| Compound | Symmetry | Case | Theory | Result |
|---|---|---|---|---|
| ordered AlAs0.2Sb0.8 | Imm2, orthorhombic | P = 0.5 GPa | r²SCAN | calculated bandgap 1.3 eV |
| Al3InSb3As | P3m1, trigonal | - | HSE | calculated minimum direct energy gap 0.375 eV |